{"compound": "H adatom on Ru(0001) already carrying 12.6 Si atoms/nm²", "system": "supercell area of 1.59 nm²", "method": "rev-vdW-DF2", "remark": "an adsorbed state may be short-lived; the layer has a lower arrangement that the search missed; the search may have missed a lower arrangement of the layer", "shortest adsorbate-to-substrate H–Si bond distance [angstrom]": 1.50}
{"compound": "MoH2Cp2 adsorbed on Si-terminated tetragonal MoSi2(112) precovered with 3.6 N(CH3)2 per nm²", "system": "supercell area of 1.65 nm²", "method": "rev-vdW-DF2", "shortest adsorbate-to-substrate H–Si bond distance [angstrom]": 1.86, "max. Mo-C bond length (adsorbate) [angstrom]": 2.35, "maximum C-C bond length within the adsorbate [angstrom]": 1.44, "max. Mo-H bond length (adsorbate) [angstrom]": 1.79}